Q: What does PBE force theorem, Monte Carlo give for Li4Mn2AgAs3 (Imm2) (transition: Curie)?
A: The magnetic ordering temperature T$_{C}$ (force theorem) is 220 K.

Task: estimate the PBE force theorem, Monte Carlo result for Fe$_{6}$H$_{2}$InZn (Fm$\bar{3}$m, #225) (transition: Curie).
Answer: magnetic ordering temperature T$_{C}$ (force theorem) 1047 K